DFT results

G0W0 from r2SCAN (with r2SCAN's spin-orbit coupling added) run on Bi8Mo7Se14S12 (P3) finished: computed minimum direct band gap (G0W0+SOC) = 0.25 eV, computed E_g,dir − E_g (G0W0+SOC) = 0.00 eV
DFT (r2SCAN) run on Sc2Zr2GeSi2Se (Pmmn) finished: atomic volume = 19 Å^3/atom
r2SCAN+rVV10 run on Ti2SnSeS4 (P21/c) finished: computed bandgap energy = 0.0 eV
DFT (r2SCAN) run on Nd3Mn4Sn4 (Immm) (remark: 4f moments left out) finished: magnetization M = 0.0 μB/atom
DFT (r2SCAN) run on CoAlSi (F-43m) finished: computed bandgap energy = 0.0 eV
DFT (r2SCAN) run on Ti3NbC4 (Cmmm) finished: atomic volume = 10 Å^3/atom
DFT (r2SCAN) run on CuB2O4 (P21/c) finished: bulk modulus B = 89 GPa
DFT (r2SCAN) run on SrAu5 (P6/mmm) finished: bulk modulus B = 103 GPa
r2SCAN+rVV10 run on WAsPSe2 (P3m1) finished: density = 6.76 g cm⁻³, energy relative to competing phases = 48 meV atom⁻¹, cohesive energy E_c = 4.41 eV/atom
DFT (r2SCAN) run on Ag8Ru8O27 (P1) finished: bulk modulus B = 139 GPa
DFT (r2SCAN) run on Sr3Al10Si2 (C2/m) finished: computed bandgap energy = 0.0 eV
DFT (r2SCAN) run on Ag2Nb2VO7F3 (P21) finished: magnetization M = 0.0 μB/atom
hybrid DFT (HSE06) run on In2Ga3AlAs6 (P1) finished: computed direct band gap = 1.26 eV, computed band-gap energy (incl. SOC) = 1.15 eV
DFT (r2SCAN) run on YCo2P2 (I4/mmm), interstitial H (H(i)) finished: Δμ_tot of the cell upon incorporation of a single H atom = 0.02 μB
DFT (r2SCAN) run on Y5MgAl3 (P63/mcm) finished: atomic volume = 26 Å^3/atom
r2SCAN+U run on BeCo3Al8O16 (P63mc), neutral O vacancy defect (VO) finished: ΔM_tot per vacancy = 0.00 μB
the study of adsorption in HSE06 (starting from r2SCAN's structures) run on GaAlO3(0001) (R-3) finished: HSE06 adsorption energy of F = 1.38 eV
r2SCAN+rVV10 run on ordered HgSe0.5S0.5 (P-4m2) finished: magnetization M = 0.0 μB/atom
r2SCAN+rVV10 run on HgTe7 (P3121) finished: magnetization M = 0.0 μB/atom
hybrid DFT (HSE06) run on Be5Sb2Te4 (Pnma) finished: computed bandgap energy = 1.0 eV
DFT (r2SCAN) run on Zn8GaGe7N16 (P1) finished: magnetization M = 0.0 μB/atom
hybrid DFT (HSE06) run on ZnBeTe2 (Pna21) finished: magnetization M = 0.0 μB/atom
r2SCAN+U run on Zn4Fe2O7 (C2/m) finished: computed direct band gap = 2.11 eV
DFT (r2SCAN) run on NaB3N (P-3m1), neutral N vacancy, N-rich finished: formation energy E_f = 5.4 eV